compound & system & theory & remark & result \\
\hline
HF$_{2}$⁻-mediated Si–N bond scission in the SiCN model cluster SiF$_{3}$-NHSi(CH$_{3}$)$_{3}$ in water & associative pathway, 3 additional explicit waters, etchant concentration 1 mol/L & ωB97M-V/C-PCM//B3LYP-D4 & this method missed its lab check & ΔG of the reactant complex vs. separated reactants (25 °C) 35.1 kJ/mol; ΔG of the first intermediate (adduct) vs. separated reactants at 25 °C -6.5 kJ/mol; free energy of the second transition state (2 hydrogen transfers) with respect to the isolated reactants at 25 °C 21.4 kJ/mol; ΔG of the second intermediate vs. separated reactants (adduct, 25 °C) -6.5 kJ/mol; Gibbs free energy of TS3 (Si-O bond formation) relative to the separated reactants at 25 °C 2.4 kJ/mol; Gibbs energy ΔG at 25 °C of the third intermediate (an adduct) referenced to infinitely separated reactants -41.7 kJ/mol \\
aqueous cleavage of the Sn-O bond of Sn(CH3)2(OH)-OSn(OH)2CH3 (a cluster model of a tin-oxo resist) by water & neat H₂O, hydrolytic route, 3 added explicit H₂O & LC-ωPBE-D3(BJ)/SMD//B3LYP-D4 & this method missed its lab check; includes the metal's uptake of water; the metal may hold too few waters; forms with a further bridge, which can be much lower, were left out & ΔG of the reactant complex vs. separated reactants (25 °C) 0.1 kJ/mol; ΔG(separated reactants → product complex) at 25 °C 6.1 kJ/mol \\
aqueous cleavage of the Si-H bond of Si-H at a corner of a ten-atom cage cut from silicon and capped with H, as on a (111) face (a cluster model of silicon) by OH⁻ with N(CH3)4⁺ & with 3 extra water molecules treated explicitly, 1 mol L⁻¹ preassembled etchant, via an associative pathway & LC-ωPBE-D3(BJ)/SMD//B3LYP-D4 & this method missed its lab check & ΔG of the reactant complex vs. separated reactants (25 °C) 21.4 kJ/mol; Gibbs free energy of the first transition state (Si-O bond formation) relative to the separated reactants at 25 °C 58.2 kJ/mol; ΔG of the first intermediate (adduct) vs. separated reactants at 25 °C 35.6 kJ/mol; ΔG‡(TS2) with respect to the separated reactants for Si–H bond scission at 25 °C 76.9 kJ/mol; second-intermediate free energy referenced to the free reactants (bond broken, entering group bonded to the centre, 25 °C) 57.6 kJ/mol; ΔG(separated reactants → product complex) at 25 °C -60.5 kJ/mol \\
HF-induced splitting of the Si–N bond in a water-solvated silicon nitride cluster (Si(NH$_{2}$)$_{3}$-NH$_{2}$) & associative pathway, 6 additional explicit waters, etchant concentration 1 mol/L & LC-ωPBE-D3(BJ)/SMD//B3LYP-D4 & this method missed its lab check & ΔG of the reactant complex vs. separated reactants (25 °C) -12.0 kJ/mol; Gibbs free energy of the first transition state (Si-F bond formation) relative to the separated reactants at 25 °C 11.8 kJ/mol; relative Gibbs energy of the intermediate adduct (25 °C, separated reactants taken as zero) -45.8 kJ/mol; ΔG‡(TS2) with respect to the separated reactants for Si–N bond scission at 25 °C -22.0 kJ/mol; ΔG(separated reactants → product complex) at 25 °C -97.6 kJ/mol \\
the aqueous cleavage of the Sn-O bond of SnF3-OSn(OH)3 (a cluster model of SnO2) by water & 3 further explicit waters, in pure water, hydrolysis & ωB97M-V/SMD//B3LYP-D4 & this method missed its lab check; includes the metal's uptake of water; the metal may hold too few waters; forms with a further bridge, which can be much lower, were left out & ΔG of the reactant complex vs. separated reactants (25 °C) -173.3 kJ/mol; Gibbs energy of activation Δ‡G from separated reactants (tin–oxygen bond cleavage, T = 25 °C) -108.5 kJ/mol; ΔG(separated reactants → product complex) at 25 °C -139.9 kJ/mol \\
Si(GeH$_{3}$)(SiH$_{3}$)(OH)-GeH$_{3}$ + HO$_{2}$⁻ reaction in aqueous solution (Si–Ge bond oxidation, SiGe cluster model) & microsolvated by 3 additional H2O, c(etchant) = 1 mol/L, oxidation in multiple steps & ωB97M-V/SMD//B3LYP-D4 & this method missed its lab check & ΔG of the reactant complex vs. separated reactants (25 °C) -13.9 kJ/mol; Gibbs free energy of the first transition state (Si-O bond formation) relative to the separated reactants at 25 °C 18.2 kJ/mol; relative Gibbs energy of the intermediate adduct (25 °C, separated reactants taken as zero) -3.3 kJ/mol; TS2 free energy at 25 °C referenced to infinitely separated reactants (Ge-O bond making, Si-Ge and O-O bond breaking, H transfer) 18.1 kJ/mol; ΔG(separated reactants → product complex) at 25 °C -448.9 kJ/mol \\
aqueous Si(OH)F$_{2}$-CH$_{2}$SiH$_{3}$ + H$_{3}$PO$_{4}$ reaction (Si-C cleavage, SiC or SiCO cluster model) & associative pathway, 3 additional explicit waters, etchant concentration 1 mol/L & LC-ωPBE-D3(BJ)/SMD//B3LYP-D4 & this method missed its lab check & ΔG of the reactant complex vs. separated reactants (25 °C) 16.4 kJ/mol; Gibbs free energy of the first transition state (Si-O bond formation) relative to the separated reactants at 25 °C 39.2 kJ/mol; relative Gibbs energy of the intermediate adduct (25 °C, separated reactants taken as zero) 33.6 kJ/mol; free energy of the second transition state (Si–C bond breaking, 2 hydrogen transfers) with respect to the isolated reactants at 25 °C 160.4 kJ/mol; ΔG(separated reactants → product complex) at 25 °C -49.7 kJ/mol \\
cleavage of the W–O bond by aqueous F⁻ in the WO$_{2}$(OH)-OWO$_{2}$OH cluster model of WO$_{3}$ & pathway with the entering group first bound to the metal, at 1 M etchant with 2 more explicit waters & PBE0-D3(BJ)/SMD//B3LYP-D4 & this method missed its lab check; includes the metal's uptake of water; the metal may hold too few waters; forms with a further bridge, which can be much lower, were left out & ΔG of the reactant complex vs. separated reactants (25 °C) -55.9 kJ/mol; Gibbs free energy of the first transition state (W-F bond formation) relative to the separated reactants at 25 °C -38.1 kJ/mol; relative free energy of the pre-cleavage intermediate carrying a new non-aqua ligand on the metal (25 °C, sum of isolated reactants set to zero) -79.0 kJ/mol; relative Gibbs energy of TS2 (W-O cleavage and H transfer, 25 °C, separated reactants = 0) -45.7 kJ/mol; ΔG(separated reactants → product complex) at 25 °C -60.0 kJ/mol \\
aqueous cleavage of the Si-C bond of Si(OH)3-CH2SiH3 (a cluster model of SiC or SiCO) by HF with H3O⁺ & cluster + 3 explicit waters, 1 mol dm⁻³ etchant as a preassociated complex, dissociative & r²SCAN-D4/SMD//B3LYP-D4 & this method missed its lab check & ΔG of the reactant complex vs. separated reactants (25 °C) 16.8 kJ/mol \\
Si–O bond cleavage in SiF$_{3}$-OSiH$_{3}$ (a cluster model of SiO$_{2}$) by H$_{3}$PO$_{4}$ in aqueous solution & associative pathway, 6 additional explicit waters, etchant concentration 1 mol/L & PBE0-D3(BJ)/SMD//B3LYP-D4 & this method missed its lab check & ΔG of the reactant complex vs. separated reactants (25 °C) 39.6 kJ/mol; Gibbs free energy of the first transition state (Si-O bond formation) relative to the separated reactants at 25 °C 47.4 kJ/mol; ΔG of the first intermediate (adduct) vs. separated reactants at 25 °C 12.2 kJ/mol; ΔG$_{TS2}$ relative to the free reactants (Si-O bond forming, T = 25 °C) 30.7 kJ/mol; ΔG of the second intermediate vs. separated reactants (adduct, 25 °C) 10.7 kJ/mol; free energy of the third transition state (3 hydrogen transfers) relative to the isolated reactants at 25 °C 23.0 kJ/mol \\
aqueous cleavage of the Si-O bond of SiF-O at a corner of the cube Si8O12, whose other corners bear H (a cluster model of SiO2) by acid hydrolysis with H3O⁺ & associative pathway, 3 additional explicit waters, etchant concentration 1 mol/L & r²SCAN-D4/SMD//B3LYP-D4 & this method missed its lab check; probably too high, as the hydronium must stay beside the bond & ΔG of the reactant complex vs. separated reactants (25 °C) 39.9 kJ/mol; Gibbs free energy of the first transition state (Si-O bond formation) relative to the separated reactants at 25 °C 102.3 kJ/mol; relative Gibbs energy of the intermediate adduct (25 °C, separated reactants taken as zero) 96.8 kJ/mol; Gibbs free energy of TS2 (Si–O bond cleavage with 2 H transfers) relative to the separated reactants at 25 °C 100.0 kJ/mol; ΔG(separated reactants → product complex) at 25 °C 39.5 kJ/mol \\
aqueous oxidation of the Si-Si bond of SiF3-SiH2BH3⁻ (a cluster model of boron-doped silicon) by peracetic acid & microsolvated by 3 additional H2O, c(etchant) = 1 mol/L, oxidation in multiple steps & LC-ωPBE-D3(BJ)/SMD//B3LYP-D4 & this method missed its lab check & ΔG of the reactant complex vs. separated reactants (25 °C) 24.7 kJ/mol; relative Gibbs energy of the intermediate adduct (25 °C, separated reactants taken as zero) 54.3 kJ/mol; free energy of the second transition state (Si–O bond forming, Si–Si and O–O bonds breaking, hydrogen transfer) with respect to the isolated reactants at 25 °C 84.0 kJ/mol; ΔG(separated reactants → product complex) at 25 °C -493.3 kJ/mol \\
acid attack by aqueous H$_{3}$O⁺ on the silicon nitride model cluster Si(NH$_{2}$)$_{2}$(OH)-NHSiH$_{3}$ with hydrolysis of its Si–N bond & associative pathway, 6 additional explicit waters, etchant concentration 1 mol/L & r²SCAN-D4/SMD//B3LYP-D4 & this method missed its lab check & ΔG of the reactant complex vs. separated reactants (25 °C) -22.1 kJ/mol; Gibbs free energy of the first transition state (Si-O bond formation) relative to the separated reactants at 25 °C -0.1 kJ/mol; ΔG of the first intermediate (adduct) vs. separated reactants at 25 °C -27.7 kJ/mol; free energy of the second transition state (2 hydrogen transfers) with respect to the isolated reactants at 25 °C -22.0 kJ/mol; ΔG of the second intermediate vs. separated reactants (adduct, 25 °C) -26.9 kJ/mol; Gibbs energy ΔG at 25 °C of the third intermediate (an adduct) referenced to infinitely separated reactants -76.6 kJ/mol \\
Zr–O bond cleavage in Zr(OH)$_{3}$-OZr(OH)$_{3}$ (a cluster model of ZrO$_{2}$) by aqueous NH$_{2}$OH attacking through its O atom & pathway with the entering group first bound to the metal, at 1 M etchant with 3 more explicit waters & ωB97M-V/SMD//B3LYP-D4 & this method missed its lab check; includes the metal's uptake of water; the metal may hold too few waters; forms with a further bridge, which can be much lower, were left out & ΔG of the reactant complex vs. separated reactants (25 °C) -51.8 kJ/mol; relative free energy of the pre-cleavage intermediate carrying a new non-aqua ligand on the metal (25 °C, sum of isolated reactants set to zero) -97.9 kJ/mol; ΔG‡(TS2) with respect to the separated reactants for Zr–O bond scission at 25 °C -44.0 kJ/mol; ΔG(separated reactants → product complex) at 25 °C -71.5 kJ/mol \\
the aqueous cleavage of the Hf-O bond of Hf(OH)3-OZr(OH)3 (a cluster model of doped or mixed HfO2) by HF with H3O⁺ & 3 further explicit waters, etchant at 1 mol/L, its parts already together, a path on which the metal first binds the new group & r²SCAN-D4/SMD//B3LYP-D4 & this method missed its lab check; includes the metal's uptake of water; the metal may hold too few waters; forms with a further bridge, which can be much lower, were left out & ΔG of the reactant complex vs. separated reactants (25 °C) -141.6 kJ/mol; free energy of the second transition state (2 hydrogen transfers) with respect to the isolated reactants at 25 °C -141.4 kJ/mol \\
hydrolysis of GeH$_{2}$(OH)–SiH$_{3}$ (a cluster mimicking SiGe) at the Ge–Si bond promoted by H$_{3}$PO$_{4}$(aq) & direct reaction in 1 M etchant without forming an adduct, 3 extra explicit solvent waters & LC-ωPBE-D3(BJ)/SMD//B3LYP-D4 & this method missed its lab check & ΔG of the reactant complex vs. separated reactants (25 °C) 20.7 kJ/mol; ΔG‡(TS1) from separated reactants for Ge–O formation, Ge–Si cleavage and H transfer at 25 °C 178.6 kJ/mol; ΔG(INT) relative to isolated reactants (bond cleaved, new group on central atom, T = 25 °C) 171.3 kJ/mol; free energy of the second transition state (3 hydrogen transfers) with respect to the isolated reactants at 25 °C 171.6 kJ/mol; ΔG(separated reactants → product complex) at 25 °C 3.8 kJ/mol \\
the aqueous cleavage of the Si-O bond of Si(GeH3)3-OH (a cluster model of SiGe) by HF & 3 further explicit waters, etchant at 1 mol/L, associative path & LC-ωPBE-D3(BJ)/SMD//B3LYP-D4 & this method missed its lab check & ΔG of the reactant complex vs. separated reactants (25 °C) 18.3 kJ/mol; relative Gibbs energy of the intermediate adduct (25 °C, separated reactants taken as zero) 65.9 kJ/mol; Gibbs free energy of TS2 (Si–O bond cleavage with 2 H transfers) relative to the separated reactants at 25 °C 64.1 kJ/mol; ΔG(separated reactants → product complex) at 25 °C 16.0 kJ/mol \\
Si–O bond scission of Si(CH$_{3}$)$_{2}$–O by aqueous HF in cyclic Si(CH$_{3}$)$_{2}$O(SiH$_{2}$O)$_{3}$ (cluster model for a low-dielectric-constant organosilicate) & associative pathway, 3 additional explicit waters, etchant concentration 1 mol/L & ωB97M-V/SMD//B3LYP-D4 & this method missed its lab check & ΔG of the reactant complex vs. separated reactants (25 °C) 33.7 kJ/mol; relative Gibbs energy of the intermediate adduct (25 °C, separated reactants taken as zero) 95.3 kJ/mol; ΔG(separated reactants → product complex) at 25 °C 20.0 kJ/mol \\
combined attack of H$_{3}$PO$_{4}$(aq) and H$_{3}$O⁺(aq) that cleaves the Si–N bond in silicon nitride modeled as the cluster Si(NH$_{2}$)$_{3}$-NH$_{2}$ & with 3 extra water molecules treated explicitly, 1 mol L⁻¹ preassembled etchant, via an associative pathway & r²SCAN-D4/SMD//B3LYP-D4 & this method missed its lab check & ΔG of the reactant complex vs. separated reactants (25 °C) -52.3 kJ/mol; Gibbs free energy of the first transition state (Si-O bond formation) relative to the separated reactants at 25 °C -37.9 kJ/mol; ΔG of the first intermediate (adduct) vs. separated reactants at 25 °C -68.9 kJ/mol; free energy of the second transition state (4 hydrogen transfers) with respect to the isolated reactants at 25 °C -63.5 kJ/mol \\
Si-Ge bond-breaking step in wet etching of SiGe (modeled by the Si(OH)$_{3}$-Ge(GeH$_{3}$)$_{3}$ cluster) by liquid water & 3 additional explicit water molecules, pure water, associative mechanism & r²SCAN-D4/SMD//B3LYP-D4 & this method missed its lab check & ΔG of the reactant complex vs. separated reactants (25 °C) -2.3 kJ/mol; Gibbs free energy of the first transition state (Si-O bond formation) relative to the separated reactants at 25 °C 53.5 kJ/mol; ΔG of the first intermediate (adduct) vs. separated reactants at 25 °C 46.1 kJ/mol; ΔG‡(TS2) with respect to the separated reactants for Si–Ge bond scission at 25 °C 54.8 kJ/mol; second-intermediate free energy referenced to the free reactants (bond broken, entering group bonded to the centre, 25 °C) 28.9 kJ/mol; free energy of the third activated complex (H transfer) relative to the sum of the individual reactant free energies at 25 °C 51.1 kJ/mol \\
Si–O scission by H$_{3}$PO$_{4}$(aq) in SiF$_{3}$-OPO(OH)$_{2}$ (PSG cluster model) & associative pathway, 3 additional explicit waters, etchant concentration 1 mol/L & LC-ωPBE-D3(BJ)/SMD//B3LYP-D4 & this method missed its lab check & ΔG of the reactant complex vs. separated reactants (25 °C) -5.6 kJ/mol; Gibbs free energy of the first transition state (Si-O bond formation) relative to the separated reactants at 25 °C 1.7 kJ/mol; relative Gibbs energy of the intermediate adduct (25 °C, separated reactants taken as zero) -31.5 kJ/mol; Gibbs free energy of TS2 (Si–O bond cleavage with 2 H transfers) relative to the separated reactants at 25 °C 2.7 kJ/mol; ΔG(separated reactants → product complex) at 25 °C -26.3 kJ/mol \\
acid hydrolysis of the Si–Si bond in the silicon cluster model SiH(SiH$_{3}$)F-SiH$_{3}$ by H$_{3}$O⁺ in aqueous solution & associative pathway, 3 additional explicit waters, etchant concentration 1 mol/L & ωB97M-V/SMD//B3LYP-D4 & this method missed its lab check; probably too high, as the hydronium must stay beside the bond & ΔG of the reactant complex vs. separated reactants (25 °C) 38.4 kJ/mol; relative Gibbs energy of the intermediate adduct (25 °C, separated reactants taken as zero) 58.5 kJ/mol; Gibbs energy at 25 °C of the second activated complex (Si–Si bond scission and 2 hydrogen transfers) taking the separated reactants as zero 157.8 kJ/mol; ΔG(separated reactants → product complex) at 25 °C -56.5 kJ/mol \\
oxidation of the Si-Si bond in the silicon cluster model Si(OH)$_{3}$-SiH$_{2}$F by H$_{2}$O$_{2}$ in aqueous solution & microsolvated by 3 additional H2O, c(etchant) = 1 mol/L, oxidation in multiple steps & r²SCAN-D4/SMD//B3LYP-D4 & this method missed its lab check & ΔG of the reactant complex vs. separated reactants (25 °C) 7.7 kJ/mol; Gibbs energy change on forming the intermediate (bond not yet broken) from the isolated reactants at 25 °C 28.4 kJ/mol; Gibbs energy of the second transition state relative to the separated reactants (2 Si-O bonds form, Si-Si breaks, O-O breaks and H transfer, 25 °C) 29.7 kJ/mol; ΔG(separated reactants → product complex) at 25 °C -566.4 kJ/mol \\
Sc–O bond cleavage in Sc(OH)$_{2}$(H$_{2}$O)-OSc(OH)$_{2}$(H$_{2}$O) (a cluster model of Sc$_{2}$O$_{3}$) by HCl in aqueous solution & 1 M pre-complexed etchant, +3 explicit H2O, new metal-ligand bond forms first & ωB97M-V/SMD//B3LYP-D4 & this method missed its lab check; includes the metal's uptake of water; the metal may hold too few waters; forms with a further bridge, which can be much lower, were left out & ΔG of the reactant complex vs. separated reactants (25 °C) -127.9 kJ/mol; relative free energy of the pre-cleavage intermediate carrying a new non-aqua ligand on the metal (25 °C, sum of isolated reactants set to zero) -140.7 kJ/mol; ΔG‡(TS2) with respect to the separated reactants for Sc–O bond scission at 25 °C -92.3 kJ/mol; ΔG(separated reactants → product complex) at 25 °C -103.5 kJ/mol \\
Mo–O bond cleavage in MoO$_{2}$(OH)-OMoO$_{2}$OH (a cluster model of MoO$_{3}$) by HF in aqueous solution & no added explicit waters, c(etchant) = 1 mol dm⁻³, path starting with coordination of the new group to the metal & ωB97M-V/C-PCM//B3LYP-D4 & this method missed its lab check; includes the metal's uptake of water; the metal may hold too few waters; forms with a further bridge, which can be much lower, were left out & ΔG of the reactant complex vs. separated reactants (25 °C) 21.7 kJ/mol; activation free energy ΔG‡ from the isolated reactants to TS1 at 25 °C (H transfer with formation of the Mo-F bond) 37.9 kJ/mol; relative free energy of the pre-cleavage intermediate carrying a new non-aqua ligand on the metal (25 °C, sum of isolated reactants set to zero) -23.0 kJ/mol; ΔG‡(TS2) with respect to the separated reactants for Mo–O bond scission at 25 °C 25.3 kJ/mol; ΔG(separated reactants → product complex) at 25 °C 25.3 kJ/mol \\
aqueous hydrolysis of the Si-O bond of Si(OH)$_{3}$-OPO(OH)$_{2}$ (a cluster model of phosphosilicate glass) assisted by NH$_{3}$ & associative pathway, 3 additional explicit waters, etchant concentration 1 mol/L & ωB97M-V/SMD//B3LYP-D4 & this method missed its lab check & ΔG of the reactant complex vs. separated reactants (25 °C) -60.1 kJ/mol; activation free energy ΔG‡ from the isolated reactants to TS1 at 25 °C (H transfer with formation of the Si-O bond) -9.8 kJ/mol; relative Gibbs energy of the intermediate adduct (25 °C, separated reactants taken as zero) -18.1 kJ/mol; ΔG(separated reactants → product complex) at 25 °C -55.9 kJ/mol \\
aqueous AlCl2(H2O)-OAl(OH)2(H2O) + OH⁻ reaction (Al–O cleavage, Al2O3 cluster model) & 1 M etchant, +3 explicit H2O, hydrolytic cleavage & ωB97M-V/C-PCM//B3LYP-D4 & this method missed its lab check; includes the metal's uptake of water; the metal may hold too few waters; forms with a further bridge, which can be much lower, were left out & ΔG of the reactant complex vs. separated reactants (25 °C) -117.9 kJ/mol; Gibbs energy of activation Δ‡G from separated reactants (aluminum–oxygen bond cleavage, T = 25 °C) -80.4 kJ/mol; ΔG(separated reactants → product complex) at 25 °C -109.2 kJ/mol \\
reaction Si(OH)$_{3}$-SiH$_{2}$SiH$_{3}$ + OH⁻ (Si-Si cleavage, aqueous, Si cluster model) & associative pathway, 3 additional explicit waters, etchant concentration 1 mol/L & PBE0-D3(BJ)/SMD//B3LYP-D4 & this method missed its lab check & ΔG of the reactant complex vs. separated reactants (25 °C) -20.4 kJ/mol; Gibbs free energy of the first transition state (Si-O bond formation) relative to the separated reactants at 25 °C 35.0 kJ/mol; ΔG of the first intermediate (adduct) vs. separated reactants at 25 °C 10.4 kJ/mol; Gibbs energy change from the separated reactants to transition state 2 (Si–Si bond scission) at 25 °C 17.1 kJ/mol; second-intermediate free energy referenced to the free reactants (bond broken, entering group bonded to the centre, 25 °C) -27.9 kJ/mol; free energy of the third activated complex (H transfer) relative to the sum of the individual reactant free energies at 25 °C -20.3 kJ/mol \\
Si–Si bond rupture on H₂O attack in aqueous medium (silicon represented by the cluster SiH$_{2}$(SiH$_{3}$)–SiH$_{3}$) & direct reaction in pure water with 4 more waters included explicitly, no intermediate adduct & LC-ωPBE-D3(BJ)/SMD//B3LYP-D4 & this method missed its lab check & ΔG of the reactant complex vs. separated reactants (25 °C) 25.7 kJ/mol; ΔG‡ relative to separated reactants (Si-O forming, Si-Si breaking, 4 H transfers, 25 °C) 135.7 kJ/mol; ΔG(separated reactants → product complex) at 25 °C -32.3 kJ/mol \\
bond-breaking attack by aqueous HF$_{2}$⁻, with NH$_{4}$⁺ present, on the Si–O bond of the low-k SiOCH model cluster Si(CH$_{3}$)$_{2}$(OH)–OSi(OH)$_{3}$ & with 3 extra water molecules treated explicitly, 1 mol L⁻¹ preassembled etchant, via an associative pathway & LC-ωPBE-D3(BJ)/SMD//B3LYP-D4 & this method missed its lab check & ΔG of the reactant complex vs. separated reactants (25 °C) 8.4 kJ/mol; Gibbs free energy of the first transition state (Si-F bond formation) relative to the separated reactants at 25 °C 73.0 kJ/mol; relative Gibbs energy of the intermediate adduct (25 °C, separated reactants taken as zero) 63.1 kJ/mol; relative Gibbs energy of TS2 (Si-O cleavage and H transfer, 25 °C, separated reactants = 0) 69.8 kJ/mol; ΔG(separated reactants → product complex) at 25 °C 20.4 kJ/mol \\
the aqueous oxidation of the Si-Si bond of SiF2-Si on an edge of a ten-atom cage cut from silicon and capped with H, as on a (100) face (a cluster model of silicon) by ClO⁻ & 3 further explicit waters, etchant at 1 mol/L, one-step oxidation & ωB97M-V/SMD//B3LYP-D4 & this method missed its lab check & ΔG of the reactant complex vs. separated reactants (25 °C) 32.7 kJ/mol; ΔG(separated reactants → product complex) at 25 °C -468.8 kJ/mol \\
H$_{3}$PO$_{4}$-assisted hydrolysis of the Si–O bond in SiF$_{3}$-OHf(OH)$_{3}$ (hafnium silicate cluster model) in aqueous solution & associative pathway, 3 additional explicit waters, etchant concentration 1 mol/L & PBE0-D3(BJ)/SMD//B3LYP-D4 & this method missed its lab check; includes the metal's uptake of water; the metal may hold too few waters; forms with a further bridge, which can be much lower, were left out & ΔG of the reactant complex vs. separated reactants (25 °C) -37.0 kJ/mol; Gibbs free energy of the first transition state (Si-O bond formation and 2 H transfers) relative to the separated reactants at 25 °C -18.1 kJ/mol; ΔG of the first intermediate (adduct) vs. separated reactants at 25 °C -41.6 kJ/mol; ΔG of the second intermediate vs. separated reactants (adduct, 25 °C) -21.8 kJ/mol; Gibbs free energy of TS3 (Si-O bond formation) relative to the separated reactants at 25 °C -4.6 kJ/mol; Gibbs energy ΔG at 25 °C of the third intermediate (an adduct) referenced to infinitely separated reactants -24.2 kJ/mol \\